{"formula": "Fe₄GaSb", "sg": "P3m1, trigonal", "xc": "r2SCAN meta-GGA", "net magnetization [Bohr magnetons per atom]": 1.61}
{"formula": "In₃O₂Y₇ (010)", "sg": "Cmmm, orthorhombic", "xc": "RPBE", "remark": "on (010), next to Y, at a higher saddle than the lowest, with the bond at 1.31 Å", "RPBE energy of the N₂ dissociation transition state relative to the gas-phase molecule and clean surface [eV]": 0.79}
{"formula": "La2Co2Si2I", "sg": "P-4m2", "xc": "r2SCAN meta-GGA", "ΔHf [eV per atom]": -0.91}
{"formula": "Al₂CuLa₂NdO₉", "sg": "P-3c1, trigonal", "xc": "HSE06 hybrid DFT", "remark": "4f levels left out", "calculated Eg (direct) [eV]": 2.48}
{"formula": "Au₂Br₄Cl₂Th", "sg": "P4₂/mnm, tetragonal", "xc": "HSE06 hybrid DFT", "calculated Eg (direct) [eV]": 2.70}
{"formula": "Al₃As₂BeLiS₈Zn₅", "sg": "P1, triclinic", "xc": "r2SCAN meta-GGA", "density [g/cm³]": 3.50, "signed distance to the hull of all other phases (positive above) [meV per atom]": 37, "atomisation energy per atom [eV per atom]": 3.64}
{"formula": "AsBaPt", "sg": "P-6m2, hexagonal", "xc": "r2SCAN meta-GGA", "ΔHf [eV per atom]": -1.14}
{"formula": "moissanite-6H (carborundum)", "xc": "HSE06 hybrid DFT", "calculated Eg (direct) [eV]": 4.12, "expt.": "SiC (3C, F-43m): smallest direct gap = 6.0 eV (298 K)"}